Computed values

Y6Ni2Pt (Immm) by anisotropic Eliashberg theory in r2SCAN → T$_{c}$ (anisotropic Eliashberg, r2SCAN) 0.7 K
Sc$_{3}$Ni$_{2}$ (No. 139) by anisotropic Eliashberg theory in r2SCAN → T$_{c}$ (anisotropic Eliashberg, r2SCAN) 0.2 K
LiPd$_{3}$In$_{4}$ (No. 166) by anisotropic Eliashberg theory in r2SCAN → T$_{c}$ (anisotropic Eliashberg, r2SCAN) 1.0 K
rock-salt ScSe by anisotropic Eliashberg theory in r2SCAN → T$_{c}$ (anisotropic Eliashberg, r2SCAN) 10.8 K